First-principles data

Crystal & System & Method & Remark & Result \\
\hline
GeSe2 glass & one He atom, diffusion bottleneck in a single cell, its center 2.31 Å from the closest atom of the guest-free glass, closest contact d(He–Se) = 2.67 Å & rev-vdW-DF2 on r2SCAN+rVV10 geometries & not checked against measurements; a learned potential made the glass & ETS − E_gas for permeation (TS: highest point of the easiest path through the glass, gas: free-gas reference state) 0.37 eV; migration energy Em (deepest site to the peak of the lowest-barrier path across the glass) 0.40 eV \\
solid Sr(C9H10BN6)2 (C9H10BN6 has SMILES c1cnn([BH-](n2cccn2)n2cccn2)c1) & molecular crystal, space group P21/c, 4 formula units per primitive cell & PBE0-D4//rev-vdW-DF2 & the same calculation in rev-vdW-DF2 missed its lab check on differences between like compounds; melting and decomposition are ignored; this method overstates metal-organics' vapor pressures, on average over tenfold & vapour pressure at 25 °C expressed as log₁₀(p/Pa) -7.6; vapour pressure at 150 °C expressed as log₁₀(p/Pa) 0.3; vapour pressure at 200 °C expressed as log₁₀(p/Pa) 2.3; vapour pressure at 250 °C expressed as log₁₀(p/Pa) 3.8; temperature at which the vapour pressure of the solid reaches 1 Torr 469 K \\
interstitial Mg in amorphous La2O3 & net charge +2, Fermi energy at midgap, cell average over ground-state sites & PBEsol on r2SCAN geometries & not checked against measurements; a learned potential made the glass; the glass settled further in some cells; this method may prefer other sites & solution energy referenced to bulk Mg -3.44 eV; solution energy relative to an isolated Mg atom -5.15 eV \\
Y-alloyed layered hexagonal AlN (buckling fixed at zero) with an overall Y cation fraction of 8.33% and layer-by-layer dopant filling of contiguous basal planes & Al44Y4N48 supercell, cell shape and volume relaxed to zero stress & r2SCAN+rVV10 & - & volume/cation 20.65 Å³; ratio of lattice constants c/a 1.259 \\